Simulation summary

the dissociation of adsorbed SiOH into adsorbed OH and Si on W(110) was studied in RPBE//rev-vdW-DF2, where its activation barrier relative to the adsorbed reactant equals 1.00 eV.
Within GGA-PBEsol, an ordered alloy with In on 1 of 8 Al sites in AlN (P63mc) (wurtzite structure, neutral Al7InN8 cell of symmetry P3m1, in shear on (10-10) along [-12-10], other stresses relaxed) (remark: not checked against measurements; earlier instabilities weren't tested) is found to have an ideal shear strength (first maximum of the true stress) of 15.6 GPa, an engineering shear strain γ at the ideal shear strength of 21 % and a relative change in ideal shear strength τ_max vs. the pure host of -7.1 %.
Within transition-state theory on HSE06-D3(BJ)//r²SCAN+rVV10, the reaction O-[C4H12NSi]* + WF6 → O-WF5* + [C4H12NSi]F at a full inhibitor layer of bis(dimethylamino)dimethylsilane (bound by SiMe2(NMe2)2 + H* → SiC4H12N* + C2H7N; 2.1 per nm²) on a-SiO2 with an OH site density of 4.1 sites/nm² (cell footprint 1.45 nm², gas pressure set to 10 Pa) (remark: not checked against measurements; one patch of a glass that a learned potential made; the slab has a lower form; with estimated vibrations) is found to have a lg(r_net / s⁻¹) per site, competing pathways excluded, T = 250 °C of -15.3, a lg(r_net / s⁻¹) per site, competing pathways excluded, T = 400 °C of -12.2 and a lg(r_net / s⁻¹) per site, competing pathways excluded, T = 550 °C of -10.2.
an O vacancy with added H and OH near the interface of HfO2/SiO2 on Si0.75Ge0.25(001) strained to Si (0.1 Å inside the amorphous SiO2 layer, measured from interface 1 with the upper (001) face of Si0.75Ge0.25) was studied in HISS (remark: one site in one model; shallow levels aren't counted; a lower structure may be missing), where its thermodynamically stable charge state for all Fermi levels in the Si0.75Ge0.25 gap equals 0.00 e.
Within r²SCAN+rVV10 on r²SCAN geometries, decohesion at a (0001) layer of calcium atoms substituting for ruthenium in hexagonal Ru (P6_3/mmc, hexagonal) (Γ_Ca = 3.95 nm⁻² (1 per 4 primitive 2D cells), cell charge q = 0, cleaved between atomic planes spaced by 2.13 Å) (remark: the same calculation in r2SCAN missed its lab check) is found to have a change in relaxed cleavage energy per calcium atom (energy of segregation from the crystal to the cleaved surface, negative means embrittlement) of -3.70 eV and a relative change in relaxed cleavage energy compared with the pristine crystal of -35.8 %.
Within rev-vdW-DF2 on r²SCAN+rVV10 geometries, the reaction Si-CH3 + HF → Si-F + CH4 of one molecule with one Si-CH3 bond in hydrogenated amorphous silicon carbonitride (SiCN:H) with 39% H (modelled as Si36N22C28H54) (at one 1.86 Å bond picked for a low transition state, with the attacked Si bonded to 2 N and 2 C, and the leaving C to 3 H and 1 Si at angles of 110°, 111° and 112° to the bond) (remark: not checked against measurements; the glass is a bond-switching model) is found to have an initial-state energy (molecule next to the bond) referenced to the free gas and the bare glass of -0.20 eV.
Within HSE06 on r²SCAN geometries, an O atom (bonded to 1 Ga and 3 Zn; to 1 Ga and 2 Zn without the defect; 3.93 Å from the defect) at an O vacancy (charge +2; the missing O was bonded to 4 Zn; nearest metals Zn at 1.9 Å, Zn at 2.4 Å, Zn at 2.7 Å, Zn at 2.8 Å and Ga at 3.1 Å) in amorphous oxide of Ga and Zn in the atomic ratio 1:5 (remark: such values missed their lab check; a learned potential made the glass; includes a lasting rearrangement of the glass; the sign means little, as η is near 1) is found to have a NQCC C_Q for ¹⁷O of -3.00 MHz.
Within r²SCAN + dilute-defect thermodynamics, Si_i in orthorhombic Ni2Si (Pnma, orthorhombic) (remark: not checked against measurements; a host atom left its site as it relaxed; may depend on the cell's size) is found to have an effective energy of formation of the defect at low temperature, stoichiometric crystal of 4.39 eV.
Within scalar-relativistic r²SCAN, a single gas-phase pair of neutral Be and N atoms (lowest electronic state found, positive when N carries the partial positive charge) is found to have a net electric dipole at a pair distance of 0.25 Å of 3.24 D, a net electric dipole at a pair distance of 0.3 Å of 2.60 D, a net electric dipole at a pair distance of 0.35 Å of 2.16 D, a net electric dipole at a pair distance of 0.4 Å of 1.86 D, a net electric dipole at a pair distance of 0.45 Å of 1.67 D and a net electric dipole at a pair distance of 0.5 Å of 1.57 D.
An In atom (neighbours O at 2.01, 2.06, 2.07 and 2.10 Å; nearest metal Zn at 3.25 Å; 4.76 Å from the defect) at an O vacancy (charge +1; the missing O was bonded to 2 In and 1 Ga; nearest metals Ga at 1.7 Å, In at 2.3 Å, In at 2.3 Å, Ga at 3.3 Å and Zn at 3.3 Å) in low-density a-InGaZnO4 (ρ = 4.75 g/cm³) was studied in HSE06 on r²SCAN geometries (remark: not checked against measurements; a learned potential made the glass; this method's Ga and In couplings were 30 to 70% too small in two measured radicals; the isotropic part lacks core polarization; this form is never the stable one in HSE06), where its isotropic hyperfine interaction with the indium-115 nucleus equals 186 MHz, its A_min(¹¹⁵In) (hyperfine principal value of smallest magnitude) equals 181 MHz, its ¹¹⁵In A-tensor principal value (middle by absolute value) equals 181 MHz and its A_max(¹¹⁵In) (hyperfine principal value of largest magnitude) equals 196 MHz.
a single gas-phase pair of neutral Zn and Mo atoms (lowest-energy state found, separate α and β spatial orbitals) was studied in scalar-relativistic CCSD(T) (remark: unlike r2SCAN's), where its net number of unpaired electrons at 1.5 Å equals 2.
Within GGA-PBEsol, Ru at the Σ9 (221)[1-10] symmetric tilt grain boundary in bcc Mo (1.12 solute atoms/nm²) (remark: the same calculation in r2SCAN missed its lab check) is found to have a solute segregation energy from its most stable site in bulk Mo to the most favourable segregation site (negative for exothermic segregation) of -1.34 eV.